{"compound": "reaction cyclo[C(CHC)CHCHCHCH]* → CHCHCHC(CH)CHC* on Rh(111) precovered with 3.0 I per nm²", "system": "slab cell with a surface area of 1.01 nm²", "method": "RPBE//rev-vdW-DF2", "remark": "not checked against measurements", "reaction energy with each species adsorbed separately [eV]": 0.95}
{"compound": "atomic C adsorbed on Si-terminated CoSi2(111) precovered with 16.1 Si per nm²", "system": "slab cell with a surface area of 1.12 nm²", "method": "r2SCAN+rVV10//rev-vdW-DF2", "remark": "the same calculation in rev-vdW-DF2 missed its lab check on clean surfaces; the surface itself rearranges", "reaction energy of formation from gaseous CH4 and gaseous H2 [eV]": 3.05, "shift in adsorption energy vs. the clean surface (positive if weaker) [eV]": 0.04}